Computed values

We ran r2SCAN+rVV10 on r2SCAN geometries on one impact of a neutral 50 eV Ar atom on p(2×2)-reconstructed clean Si(100) with buckled dimers (incident at 75° from the normal, on a line that passes 1.56 Å from Si at the top and 1.55 Å from Si 0.7 Å below the top, slab at 0 K) (remark: not checked against measurements; one trajectory, not a mean; too near zero to tell its sign) and found that its ΔE from the pre-impact slab and free projectile to the relaxed slab and everything that left it, at rest is -0.05 eV.
We ran PBEsol ΔSCF on r2SCAN+rVV10 geometries on an S atom (bonded to 3 O and C) of intact adsorbed MeSO3H on uncovered (111) face of copper (coverage 1.14 per nm²) (remark: its lab check passed, but had no case like this) and found that its Fermi-referenced S 2p3/2 XPS binding energy calibrated to a single measured peak is 168.14 eV.
When the band of the Mo-O stretch of O bonded to Al and Mo (mixed with the Al-O stretch of O bonded to Al and Mo; one mode per cell) at the reacting site after the step MoO2Cl2 → MoO2Cl* + Cl* on bare AlN(10-10) (0.9 nm² cell) is calculated with DFT (PBEsol) (remark: the product may have lower forms), the harmonic normal-mode frequency is 780 cm-1.
We ran transition-state theory on optB88-vdW//r2SCAN+rVV10 on the reaction N-[C4H8O]* + Hf(NEtMe)4 → N-Hf(NEtMe)3* + [C4H8O]NEtMe* (Hf(NEtMe)4 = tetrakis(ethylmethylamido)hafnium) at a full inhibitor layer of butanal (bound by butanal → C4H8O*; 0.9 per nm²) on a-Si<sub>3</sub>N<sub>4</sub> surface bearing 4.3 NH<sub>2</sub> groups and 4.3 NH groups per nm² (1.16 nm² cell, gas at 10 Pa) (remark: not checked against measurements; an unconfirmed saddle; crowded by its periodic images; its edge-sharing tetrahedra may be unusually reactive; one patch of a glass that a learned potential made; the slab has a lower form; with estimated vibrations) and found that its base-10 logarithm of the unimolecular rate constant from the adsorbed state in s⁻¹ at 250 °C is -13.3.
When an O atom (bonded to 2 Ga and 1 Zn; 3.28 Å from the defect) at interstitial H (charge -1; as H on metal; nearest metals Zn at 1.6 Å, Zn at 1.7 Å, Zn at 2.5 Å, Zn at 2.9 Å and Zn at 3.1 Å) in amorphous InGaZnO<sub>4</sub> with a low mass density of 5.53 g cm⁻³ is calculated with r2SCAN meta-GGA (remark: not checked against measurements; a learned potential made the glass; usually not the lowest form at this charge; includes a lasting rearrangement of the glass; without the cell's charged background, about 0.2 eV higher per unit of positive charge; with the core hole its sign may differ), the O 1s BE shift (initial state only) vs. mean O BE of the defect-free film is 0.22 eV and the initial-state O 1s core-level shift (CLS) from the same atom's binding energy in the pristine structure is 0.00 eV.
When the aqueous reaction CH3C(O)OOH + GeF2(SiH3)2 → CH3COOH + GeF2(SiH3)(OSiH3) (undissociated molecules at 1 mol/L in pure water, no explicit solvent) is calculated with ωB97M-V/SMD//B3LYP-D4 (remark: checked against only a few measurements), the ΔG at 25 °C is -452.8 kJ/mol and the ΔE<sub>rxn</sub> (electronic) is -459.4 kJ/mol.
We ran HSE06 hybrid DFT on V_O defect in the interface region of a-Al<sub>2</sub>O<sub>3</sub> on a-InGa<sub>3</sub>Zn<sub>2</sub>O<sub>8</sub> (3.1 Å into the amorphous Al2O3 from interface 2, at a site bonded to 3 Al) (remark: one site in one model; one charge is only metastable; a lower structure may be missing; this method missed its lab check) and found that its +2/0 CTL referenced to the VBM of amorphous Al<sub>2</sub>O<sub>3</sub> is 3.68 eV and its E<sub>C</sub> − E<sub>t</sub> (+2/0, a-Al<sub>2</sub>O<sub>3</sub>) is 1.76 eV.
When the gas-phase dissociative ionization e⁻ + Zr(NEtMe) → Zr⁺ + NEtMe + 2 e⁻ is calculated with r2SCAN-D4//ωB97X-D3(BJ) (remark: not checked against measurements; a ground state's spin is unsure; an atom's spin-orbit lowering may be too small), the E<sub>th</sub> (thermochemical, 0 K) is 9.74 eV.
We ran r2SCAN-D4//PBE0-D3(BJ) on the gas-phase reaction Zn(acac)2(NH3) → Zn(acac)2 + NH3 (acac: acetylacetonato) (remark: not checked against measurements) and found that its bond dissociation enthalpy, ΔH_298 is 35.5 kJ/mol.
We ran PBE0-D3(BJ)//ωB97X-D3(BJ) on gaseous Si(SiMe3)Cl3 (name: trichloro(trimethylsilyl)silane) and found that its vertical ionization potential is 9.50 eV and its adiabatic ionization energy is 8.69 eV.
We ran harmonic transition-state theory on r2SCAN+rVV10//rev-vdW-DF2 on the reaction cyclo[CH2CH2CH2CH2CHCH]* → cyclo[CH2CH2CH2CHCHCH]* + H* on Si-terminated C54-TiSi2(111) (remark: the same calculation in rev-vdW-DF2 missed its lab check on barriers) and found that its log10 of the forward rate constant in s⁻¹ at 200 °C is 3.0, its log10 of the forward rate constant in s⁻¹ at 300 °C is 5.0, its log10 of the forward rate constant in s⁻¹ at 400 °C is 6.3, its lg(k<sub>rev</sub>/s⁻¹) at 300 °C, site-normalised, unit coverages is 7.1 and its log10 of the fraction of gas-phase collisions with the surface that lead to reaction at 300 °C is -5.4.
We ran r2SCAN ΔSCF on r2SCAN+rVV10 geometries on an N atom (in C4H12N2Sn; bonded to 2 C and Sn) of reacted Sn(NMe2)4 (split into C4H12N2Sn (on W) and 2 × C2H6N (on W)) on bare W(110) (coverage 0.88 per nm²) (remark: its lab check passed, but had no case like this; other products may be lower; the hole is probably overscreened in this small cell; a charge-transfer final state, so the main line may lie higher) and found that its Fermi-referenced N 1s XPS binding energy calibrated to a single measured peak is 397.90 eV.
We ran rev-vdW-DF2 on the reaction NH2* + O* → NH* + OH* on Mo/N-terminated β-Mo2N(001) (remark: this method missed its lab check) and found that its ΔE‡ from the separately adsorbed reactants is 1.06 eV.
When the reaction O-H* + Ru(EtCp)2 → O-Ru(EtCp)* + EtCpH (Ru(EtCp)2 = bis(ethylcyclopentadienyl)ruthenium) at a full inhibitor layer of butanethiol (bound by BuSH + OH* → C4H9S* + H2O; 3.3 per nm²), less one molecule per cell, on amorphous HfO<sub>2</sub> film surface with an areal OH density of 6.7/nm² (1.19 nm² cell) is calculated with optB88-vdW//r2SCAN+rVV10 (remark: not checked against measurements; one patch of a glass that a learned potential made), the reaction energy with the products still adsorbed, referenced to the separated reactants is -0.11 eV and the E(separated products) − E(separated reactants) is 1.73 eV.
When the Ni<sub>i</sub> defect in zincblende InP (neutral, 1e20 defects/cm³) is calculated with PBEsol (partly with r2SCAN force constants) + T-matrix and Boltzmann transport (remark: the same calculation in r2SCAN missed its lab check), the average inverse relaxation time for phonon-defect scattering at 0.5 THz (force-constant change ΔK only) is 0.024 ns⁻¹, the average inverse relaxation time for phonon-defect scattering at 1 THz (force-constant change ΔK only) is 1.1 ns⁻¹, the average inverse relaxation time for phonon-defect scattering at 1.5 THz (force-constant change ΔK only) is 41 ns⁻¹, the average inverse relaxation time for phonon-defect scattering at 2 THz (force-constant change ΔK only) is 56 ns⁻¹ and the average inverse relaxation time for phonon-defect scattering at 3 THz (force-constant change ΔK only) is 7.5 ns⁻¹.
We ran r2SCAN meta-GGA on Hf on Si's site next to interstitial O in α-quartz SiO2 (space group P3221) (charge -2, atom: O with 1 Si at 1.70 Å and 1 Hf at 2.01 Å, part of the defect) and found that its O Bader charge q (ground state) is -1.47 e and its O Bader charge variation ΔQ with respect to the perfect lattice is 0.15 e.
We ran PBE0-D3(BJ)//ωB97X-D3(BJ) on the gas-phase ion-pair formation e⁻ + Mo(PMe3) → Mo⁻ + PMe3⁺ + e⁻ (remark: not checked against measurements; a ground state's spin is unsure) and found that its E<sub>th</sub> (thermochemical, 0 K) is 7.73 eV.
When MoCl5 adsorbed on a full inhibitor layer of acetic acid (bound by AcOH → C2H3O2* + ½ H2; 7.2 per nm²) on bare Pt(111) (1.67 nm² cell, gas at 10 Pa) is calculated with transition-state theory on r2SCAN+rVV10 (remark: not checked against measurements; each molecule is taken to wait as the bound ion; the adsorbed precursor is ionized, so this holds only at about one per cell; with estimated vibrations), the log10 of the equilibrium fractional coverage by the intact molecule at 400 °C, ignoring reactions is -2.3.
When the reaction MoCp(CO)2(NO)* → MoCp(CO)2* + NO* on Mo(111) is calculated with rev-vdW-DF2 (remark: this method puts whole depositions too far uphill), the reaction energy with each species adsorbed separately is -0.22 eV.
We ran PBE0-D3(BJ)/SMD//B3LYP-D4 on Si–H bond cleavage in the silicon cluster model Si(SiH<sub>3</sub>)<sub>3</sub>-H by OH⁻ in aqueous solution (3 further explicit waters, etchant at 1 mol/L, associative path) (remark: this method missed its lab check) and found that its Gibbs free energy barrier at 25 °C (largest rise from the reactants or any preceding minimum) is 70.6 kJ/mol and its lg(k/s⁻¹) per bond from Eyring theory at 25 °C and c(etchant) = 1 mol/L is 0.4.
We ran RPBE on C diffusion along the Σ5 (001) twist grain boundary in fcc Rh (remark: the same calculation in r2SCAN missed its lab check; may depend on the cell's width) and found that its activation energy for migration of interstitial C along [-130] is 0.95 eV.
We ran r2SCAN meta-GGA on an H atom (neighbours In at 1.86 Å (which has 4 O), Zn at 1.90 Å (3 O), In at 2.17 Å (5 O); nearest O at 2.74 and 2.80 Å) at an O vacancy holding one H (charge +1; as H on metal; the missing O was bonded to 2 In and 1 Zn; nearest metals Zn at 1.9 Å, In at 1.9 Å, In at 2.1 Å, Zn at 3.4 Å and Zn at 3.5 Å) in a-InZnO (In:Zn = 1:1) (remark: such values missed their lab check, which had only other elements; a learned potential made the glass) and found that its ²H quadrupole coupling constant C_Q is 0.048 MHz and its η<sub>Q</sub> is 0.62.
When the elementary step SiHF* → SiH* + F* at the Ni/Si-terminated (111) surface of NiSi is calculated with rev-vdW-DF2 (remark: not checked against measurements), the reaction energy with each species adsorbed separately is -0.88 eV.
We ran rev-vdW-DF2 on Ti2 adsorbed on clean wurtzite ZnO(10-10) (lowest form found, including any reaction with the surface) (remark: the same calculation in r2SCAN+rVV10 missed its lab check; may include a change of the surface itself; it reacts with the surface, and a lower structure may well be missing) and found that its island binding energy per atom with respect to well-separated adatoms (> 0 if bound) is 0.26 eV, its E<sub>form</sub> per atom (vs. bulk metal) is -2.57 eV and its cluster binding energy per atom with respect to atoms in vacuum (> 0 if bound) is 7.95 eV.
When Al<sub>0.75</sub>Sc<sub>0.25</sub>N (wurtzite), Zn content 8.33% and Ti content 8.33% of cation sites (stress-free, one quasi-random Al28Sc12Ti4Zn4N48 cell) is calculated with HSE06 hybrid DFT (remark: the same calculation in r2SCAN+rVV10 missed its lab check), the kt2 (electromechanical coupling) is 17.6 %.
We ran LAK with a full core hole on r2SCAN geometries on an O atom (neighbours Ga at 1.80 Å (which has 4 O), Ga at 1.96 Å (6 O), In at 2.09 Å (5 O)) in amorphous In-Ga-Zn oxide (In:Ga:Zn = 1:1:2) (defect-free, quenched sample 2, 1 eV broadening, energy scale calibrated to ZnO's measured peak) (remark: not checked against measurements; a learned potential made the glass) and found that its O K-edge absorption cross section at the 1st of 3 peaks is 0.97 Mb, its cross section at the 2nd of 3 maxima in the O K-edge NEXAFS is 0.71 Mb and its maximum cross-section of the 3rd of 3 peaks in the O K-edge absorption spectrum is 0.46 Mb.
When the gas-phase reaction AsHMe2 → AsMe2 + H is calculated with ωB97M(2)//PBE0-D3(BJ), the bond dissociation enthalpy, ΔH_298 is 305.2 kJ/mol.
When Cl_O in a-Ga<sub>2</sub>O<sub>3</sub> (at an O site originally bonded to Ga at 1.90 Å, Ga at 1.90 Å, Ga at 1.98 Å) is calculated with r2SCAN meta-GGA (remark: a learned potential made the glass; not checked against measurements; one site in one model), the reaction energy for filling the oxygen vacancy with ½Cl<sub>2</sub> (charge state 0 → +1, Fermi level at the CBM, negative if favorable) is -1.47 eV and the reaction energy for filling the oxygen vacancy with ½Cl<sub>2</sub> (charge state +2 → +1, Fermi level at the CBM, negative if favorable) is -2.15 eV.
We ran r2SCAN+rVV10 on the reaction hexyne → C6H9* + H* (by C-H scission, on the surface's metal atoms; hexyne = 3-hexyne) on clean TiN (100) facet (1.16 nm² cell) and found that its partial charge of the reacting Ti atom at the transition state from Bader analysis is 1.87 e, its partial charge of the reacting C atom at the transition state from Bader analysis is 0.09 e and its partial charge of the reacting H atom at the transition state from Bader analysis is -0.33 e.
When gaseous GeH3(OtBu) (name: (tert-butoxy)germane) is calculated with PBE0-D3(BJ)//ωB97X-D3(BJ) (remark: not checked against measurements; the ion is at best metastable), the EA_ad is -0.57 eV and the vertical detachment energy (VDE) of the anion is 1.21 eV.
When the elementary step CH<sub>2</sub>C(CH<sub>2</sub>)NH* → CH<sub>2</sub>C(CH<sub>2</sub>)N* + H* on the Ni-terminated (100) surface of δ-Ni<sub>2</sub>Si (axes b < a < c) is calculated with optB88-vdW//rev-vdW-DF2 (remark: the same calculation in rev-vdW-DF2 missed its lab check), the activation energy from the adsorbed reactant is 1.12 eV.
We ran r2SCAN+rVV10 on a zero-bias MIM junction of FE Hf<sub>0.5</sub>Zr<sub>0.5</sub>O<sub>2</sub>(001) (Pca2_1) with W(110) on both sides (8 cation planes thick, ordered alloy, bcc W strained to fit the film, abrupt single-domain model, polarization counted from cubic fluorite, with 1/2 F added for each outermost cation at its top interface, polarized toward the top interface) (remark: not checked against measurements) and found that its polarisation along the film normal at mid-thickness as a proportion of its bulk value is 110 %.